{"formula": "NaPuMoO4(SO4)", "sg": "I-4", "xc": "r2SCAN meta-GGA", "effective mass of electrons in the (001) plane [m_e]": 4.2, "electron effective mass along the c axis [m_e]": 3.4}
{"formula": "NaH₂I", "sg": "Pmmn", "xc": "r²SCAN+rVV10", "m*_h,a [m_e]": 0.59, "b-axis hole mass m_h,b [m_e]": 2.1}